formula & system & method & remark & thermochemical reaction threshold ΔE(0 K) [eV] \\
\hline
the gas-phase ion-pair formation e⁻ + ZnMe(SiMe3) → Zn(SiMe3)⁺ + CH3⁻ + e⁻ & - & ωB97M-V//ωB97X-D3(BJ) & not checked against measurements & 8.82 \\
electron-impact fragmentation of LaCl2(SH) gas into the cation LaCl(SH)⁺ and the atomic anion Cl⁻ & - & ωB97M-V//ωB97X-D3(BJ) & not checked against measurements & 7.53 \\
gas-phase dissociative electron attachment e⁻ + Cu(OH)(dmap) → Cu(OH) + dmap⁻ & dmap: 1-dimethylamino-2-propoxo & r2SCAN-D4//ωB97X-D3(BJ) & not checked against measurements & 1.82 \\
gas-phase dipolar dissociation e⁻ + BeF → Be⁺ + F⁻ + e⁻ & - & PBE0-D3(BJ)//ωB97X-D3(BJ) & not checked against measurements & 11.62 \\
gas-phase dissociative electron attachment e⁻ + GeMe3(CH2tBu) → GeMe2(CH2tBu) + CH3⁻ & - & PBE0-D3(BJ)//ωB97X-D3(BJ) & not checked against measurements & 3.35 \\
gas-phase ion-pair formation e⁻ + HfCl2(OEt) → HfCl2⁻ + OEt⁺ (rearranged) + e⁻ & - & B2GP-PLYP-D3(BJ)//ωB97X-D3(BJ) & not checked against measurements & 10.32 \\
gas-phase dissociative ionization e⁻ + Ru(C6H6)(chd) → Ru(C6H6) + chd⁺ + 2 e⁻ & chd: 1,3-cyclohexadiene & r2SCAN-D4//ωB97X-D3(BJ) & not checked against measurements; the double hybrid and the other functionals disagree & 11.39 \\
gas-phase ion-pair formation e⁻ + Mo(NtBu)(OH) → Mo(NtBu)⁺ + OH⁻ + e⁻ & - & B2GP-PLYP-D3(BJ)//ωB97X-D3(BJ) & not checked against measurements; spin-contaminated & 9.39 \\
the gas-phase dissociative electron attachment e⁻ + InMe(iPr) → InMe⁻ + iPr & - & ωB97M-V//ωB97X-D3(BJ) & not checked against measurements & 0.60 \\
electron-impact fragmentation of MoCl3(NH2) gas into the cation MoCl2(NH2)⁺ and the atomic anion Cl⁻ & - & CCSD(T)//ωB97X-D3(BJ) & not checked against measurements & 8.07 \\
electron-impact fragmentation of MnO3Cl gas into the cation MnO2Cl⁺ and the atomic anion O⁻ & - & r2SCAN-D4//ωB97X-D3(BJ) & not checked against measurements; the double hybrid and the other functionals disagree & 13.08 \\
reaction TiCl4(CO)(g) + e⁻ → TiCl3(CO)⁻(g) + Cl(g) & - & PBE0-D3(BJ)//ωB97X-D3(BJ) & not checked against measurements & 0.45 \\
gas-phase dissociative electron attachment e⁻ + TiCl4(PMe3) → TiCl4⁻ + PMe3 & - & r2SCAN-D4//ωB97X-D3(BJ) & not checked against measurements & -1.62 \\
the gas-phase dissociative ionization e⁻ + MoOCl(NH2) → MoCl(NH2)⁺ + O + 2 e⁻ & - & B2GP-PLYP-D3(BJ)//ωB97X-D3(BJ) & not checked against measurements; a ground state's spin is unsure & 14.36 \\
the gas-phase dissociative ionization e⁻ + Si(vinyl)F2 → Si(vinyl)F + F⁺ + 2 e⁻ & - & r2SCAN-D4//ωB97X-D3(BJ) & not checked against measurements & 22.84 \\
the gas-phase dissociative ionization e⁻ + SnCl3(StBu) → SnCl2(StBu) + Cl⁺ + 2 e⁻ & - & PBE0-D3(BJ)//ωB97X-D3(BJ) & not checked against measurements & 16.50 \\